At the r2SCAN level, Zr5Si2As (I4/mcm) shows a field gradient Vzz (Si) of 2.95 ×10²¹ V/m², a field gradient's asymmetry (Si) of 0.60, a field gradient Vzz (As) of 4.31 ×10²¹ V/m², a field gradient's asymmetry (As) of 0.00, a quadrupole coupling size (As) of 32.4 MHz and a highest NQR line (As) of 16.2 MHz.
At the r2SCAN level, orthorhombic SnInNb$_6$ (No. 38) shows a field gradient Vzz (In) of -2.22 ×10²¹ V/m², a field gradient's asymmetry (In) of 0.99, a quadrupole coupling size (In) of 41.5 MHz, a highest NQR line (In) of 6.34 MHz, a field gradient Vzz (Sn) of -0.95 ×10²¹ V/m² and a field gradient's asymmetry (Sn) of 0.94.
At the r2SCAN level, orthorhombic Cu$_4$Zr$_2$HfSi$_4$ (No. 71) shows a field gradient Vzz (Hf) of 7.23 ×10²¹ V/m², a field gradient's asymmetry (Hf) of 0.94, a quadrupole coupling size (Hf) of 589 MHz, a highest NQR line (Hf) of 114 MHz, a field gradient Vzz (Zr) of 2.16 ×10²¹ V/m² and a field gradient's asymmetry (Zr) of 0.39.
At the r2SCAN level, trigonal Ac$_2$H$_2$SeS (No. 164) shows a field gradient Vzz (Ac) of 20.3 ×10²¹ V/m², a field gradient's asymmetry (Ac) of 0.00, a field gradient Vzz (H) of -0.35 ×10²¹ V/m², a field gradient's asymmetry (H) of 0.00, a quadrupole coupling size (H) of 0.024 MHz and a highest NQR line (H) of 0.018 MHz.
At the r2SCAN+rVV10 level, monoclinic C$_{18}$H$_{10}$Cl$_2$N$_2$ (No. 14) shows a field gradient Vzz (N) of -8.09 ×10²¹ V/m², a field gradient's asymmetry (N) of 0.13, a quadrupole coupling size (N) of 4.00 MHz, a highest NQR line (N) of 3.13 MHz, a field gradient Vzz (Cl) of 35.3 ×10²¹ V/m² and a field gradient's asymmetry (Cl) of 0.11.
At the r2SCAN level, tetragonal VHf$_5$Sb$_2$ (No. 140) shows a field gradient Vzz (V) of -1.64 ×10²¹ V/m², a field gradient's asymmetry (V) of 0.00, a quadrupole coupling size (V) of 2.06 MHz, a highest NQR line (V) of 0.442 MHz, a field gradient Vzz (Sb) of 14.9 ×10²¹ V/m² and a field gradient's asymmetry (Sb) of 0.81.
According to r2SCAN, monoclinic Au$_2$O$_6$S (No. 7) has a field gradient Vzz (S) of 0.60 ×10²¹ V/m², a field gradient's asymmetry (S) of 0.38, a quadrupole coupling size (S) of 1.01 MHz and a highest NQR line (S) of 0.514 MHz.
At the r2SCAN level, orthorhombic Co$_{10}$HfSc (No. 47) shows a field gradient Vzz (Sc) of 4.59 ×10²¹ V/m², a field gradient's asymmetry (Sc) of 0.13, a quadrupole coupling size (Sc) of 24.4 MHz, a highest NQR line (Sc) of 5.22 MHz, a field gradient Vzz (Hf) of 27.8 ×10²¹ V/m² and a field gradient's asymmetry (Hf) of 0.03.
According to r2SCAN, cubic PtLi$_2$H$_6$ (No. 225) has a field gradient Vzz (Li) of 0.00 ×10²¹ V/m², a field gradient Vzz (Pt) of 0.00 ×10²¹ V/m², a field gradient Vzz (H) of 1.28 ×10²¹ V/m², a field gradient's asymmetry (H) of 0.00, a quadrupole coupling size (H) of 0.089 MHz and a highest NQR line (H) of 0.067 MHz.
At the r2SCAN level, tetragonal PtNiNbTa (No. 99) shows a field gradient Vzz (Ta) of 4.91 ×10²¹ V/m², a field gradient's asymmetry (Ta) of 0.00, a quadrupole coupling size (Ta) of 376 MHz, a highest NQR line (Ta) of 80.6 MHz, a field gradient Vzz (Nb) of 2.11 ×10²¹ V/m² and a field gradient's asymmetry (Nb) of 0.00.
At the r2SCAN level, Ta6RhPd (Pm-3) shows a field gradient Vzz (Ta) of 17.9 ×10²¹ V/m², a field gradient's asymmetry (Ta) of 0.37, a quadrupole coupling size (Ta) of 1375 MHz, a highest NQR line (Ta) of 290 MHz, a field gradient Vzz (Rh) of 0.00 ×10²¹ V/m² and a field gradient Vzz (Pd) of 0.00 ×10²¹ V/m².
At the r2SCAN+U level, monoclinic Ta$_2$CrO$_6$ (No. 12) shows a field gradient Vzz (Cr) of 4.63 ×10²¹ V/m², a field gradient's asymmetry (Cr) of 0.56, a quadrupole coupling size (Cr) of 16.8 MHz, a highest NQR line (Cr) of 8.83 MHz, a field gradient Vzz (Ta) of -16.9 ×10²¹ V/m² and a field gradient's asymmetry (Ta) of 0.89.
According to r2SCAN+rVV10, triclinic C$_{20}$H$_{12}$N$_2$O$_4$Pb (No. 2) has a field gradient Vzz (Pb) of -15.4 ×10²¹ V/m² and a field gradient's asymmetry (Pb) of 0.98.
At the r2SCAN level, rhombohedral AuPd$_2$Ba (No. 166) shows a field gradient Vzz (Ba) of -11.0 ×10²¹ V/m², a field gradient's asymmetry (Ba) of 0.00, a quadrupole coupling size (Ba) of 62.7 MHz, a highest NQR line (Ba) of 31.3 MHz, a field gradient Vzz (Pd) of 13.0 ×10²¹ V/m² and a field gradient's asymmetry (Pd) of 0.00.
At the r2SCAN+U level, trigonal InFeF$_6$ (No. 163) shows a field gradient Vzz (F) of 11.3 ×10²¹ V/m² and a field gradient's asymmetry (F) of 0.29.
According to r2SCAN, Ti3MoIr2 (Cmmm) has a field gradient Vzz (Mo) of -10.1 ×10²¹ V/m², a field gradient's asymmetry (Mo) of 0.00, a quadrupole coupling size (Mo) of 5.35 MHz and a highest NQR line (Mo) of 1.60 MHz.
At the r2SCAN level, rhombohedral Au$_4$AgMg$_2$Ba (No. 166) shows a field gradient Vzz (Ba) of -6.90 ×10²¹ V/m², a field gradient's asymmetry (Ba) of 0.00, a quadrupole coupling size (Ba) of 39.4 MHz, a highest NQR line (Ba) of 19.7 MHz, a field gradient Vzz (Mg) of 1.66 ×10²¹ V/m² and a field gradient's asymmetry (Mg) of 0.00.
At the r2SCAN+U level, triclinic MoCeLi$_2$F$_8$ (No. 2) shows a field gradient Vzz (Li) of 0.118 ×10²¹ V/m², a field gradient's asymmetry (Li) of 0.19, a quadrupole coupling size (Li) of 0.114 MHz, a highest NQR line (Li) of 0.057 MHz, a field gradient Vzz (Mo) of -5.31 ×10²¹ V/m² and a field gradient's asymmetry (Mo) of 0.95.
According to r2SCAN, cubic SnFe$_4$As$_{12}$ (No. 204) has a field gradient Vzz (Fe) of 6.50 ×10²¹ V/m², a field gradient's asymmetry (Fe) of 0.00, a field gradient Vzz (Sn) of 0.00 ×10²¹ V/m², a field gradient Vzz (As) of -15.9 ×10²¹ V/m², a field gradient's asymmetry (As) of 0.58 and a quadrupole coupling size (As) of 120 MHz.
According to r2SCAN, tetragonal AlPt$_2$ScBa (No. 119) has a field gradient Vzz (Ba) of 7.72 ×10²¹ V/m², a field gradient's asymmetry (Ba) of 0.00, a quadrupole coupling size (Ba) of 44.1 MHz, a highest NQR line (Ba) of 22.0 MHz, a field gradient Vzz (Sc) of 3.31 ×10²¹ V/m² and a field gradient's asymmetry (Sc) of 0.00.
According to r2SCAN, orthorhombic HfCaO$_3$ (No. 62) has a field gradient Vzz (Ca) of -2.51 ×10²¹ V/m², a field gradient's asymmetry (Ca) of 0.25, a quadrupole coupling size (Ca) of 2.47 MHz, a highest NQR line (Ca) of 0.527 MHz, a field gradient Vzz (Hf) of 5.24 ×10²¹ V/m² and a field gradient's asymmetry (Hf) of 0.53.
At the r2SCAN+rVV10 level, triclinic C$_{10}$H$_{10}$BiBr$_5$N$_2$ (No. 2) shows a field gradient Vzz (Bi) of -3.56 ×10²¹ V/m², a field gradient's asymmetry (Bi) of 0.81, a quadrupole coupling size (Bi) of 36.4 MHz and a highest NQR line (Bi) of 5.73 MHz.
At the r2SCAN+rVV10 level, rhombohedral MgK$_3$Rb$_3$Cl$_8$ (No. 166) shows a field gradient Vzz (Rb) of -4.10 ×10²¹ V/m², a field gradient's asymmetry (Rb) of 0.99, a quadrupole coupling size (Rb) of 13.2 MHz, a highest NQR line (Rb) of 7.63 MHz, a field gradient Vzz (K) of 1.66 ×10²¹ V/m² and a field gradient's asymmetry (K) of 0.50.
At the r2SCAN level, orthorhombic Sn$_7$Co$_2$Sr$_3$ (No. 65) shows a field gradient Vzz (Co) of 3.36 ×10²¹ V/m², a field gradient's asymmetry (Co) of 0.15, a quadrupole coupling size (Co) of 34.1 MHz and a highest NQR line (Co) of 7.30 MHz.